Calculated properties

## AuPSr (I-4m2)
PBEsol results
bulk modulus: 75 GPa